DFT results

r²SCAN+rVV10 run on trigonal AuAg2In in P-3m1, (11-20)-oriented surface, 9.1-Å-thick slab finished: theoretical band gap = 0.00 eV
r²SCAN+rVV10 run on trigonal InSiTe3 in P-31m, Ca substituting for In, 1-in-6 replacement finished: substitution energy = -1.93 eV